Computed values

HfSi4C5 [I-4] was studied in PBE0, where its calculated widest gap near the Fermi level equals 3.293 eV and its calculated gap between filled and empty levels equals 3.293 eV.
Experiment gives unstrained ZnSe (F-43m) a band gap of 2.58 eV (298 K). ZnSe [I-4m2] (under -1% of biaxial strain in the (001) plane) was studied in WC, where its calculated widest gap near the Fermi level equals 1.040 eV and its calculated gap between filled and empty levels equals 1.040 eV.
Within PW91, the (010) surface of Ba2LaNbO6 [C2/m] (12.3 Å film) is found to have an electron affinity of 2.6 eV.
Within r²SCAN, KO3Cl(100) [Pnma] (13.8 Å film) is found to have an electron affinity of 1.0 eV.
Within RPBE, MgNi [Pm-3m] is found to have a density of states within about 0.4 eV of the Fermi level of 0.481 states/eV per atom.
In the lab, unstrained Ag5Ba (D2d, P6/mmm) shows a = 5.71, c = 4.64 Å. Within PBEsol, Ag5Ba [P6/mmm] (under -0.8% of biaxial strain in the (0001) plane) is found to have a lattice constant a of 5.687 Å and a lattice constant c of 4.611 Å.
AlGa2InP4 [Pm] was studied in GW (G0W0@PBEsol), where its calculated band gap equals 1.8 eV.
A neutral Al-on-Ga antisite in AlGa3As4 [Pm-3m] (32-atom cell, from the pure elements) was studied in PBE, where its formation energy equals -0.3 eV.
Pb6SSe2Te3 [C2/m] was studied in PBEsol, where its volume equals 30 Å³/atom.
A neutral gallium monovacancy (V_Ga) (site 2 of 2) in Ga4CaO7 [C2/c] (24-atom cell, from the pure elements) was studied in MACE-MPA-0 (machine-learned potential), where its formation energy equals 9.3 eV.
Within PBE, CaGeSi(11-20) [R3m] (5.9 Å film) is found to have a mean distance to the nearest neighbour of 2.635 Å, a distance between the film's outermost nuclei of 4.472 Å and a shortest distance between two atoms of 2.450 Å.
Within PBEsol, fergusonite NbYO4 is found to have a shortest distance between two atoms of 1.855 Å.